Task: estimate the DFT (r2SCAN) result for a vacant oxygen site near the boundary between (11-20)-oriented ZnO and its amorphous Al2O3 overlayer (0.5 Å into the amorphous Al2O3 from interface 1, at a site bonded to 2 Al + 1 Zn) (remark: one site in one model; shallow levels aren't counted; a lower structure may be missing).
Answer: stable charge across the gap of ZnO 2 e